DFT results

r2SCAN+U predicts that Ba3Cu2F2O4 (space group I4/mmm, #139) has a calculated band gap Eg of 0.83 eV.
r2SCAN+rVV10 predicts that C20H14S2 (space group P21/c) has a convex hull distance ΔE_hull of 134 meV/atom, a cohesive energy per atom of 5.35 eV/atom and a crystallographic density Dx of 1.51 g cm⁻³.